compound & space group & theory & theoretical band gap [eV] & expt. \\
\hline
B$_{2}$O$_{3}$ & Aea2, #41 & DD-RSH-CAM & 12.6 & B2O3 (α, hexagonal, P3121): band gap = 9.0 eV \\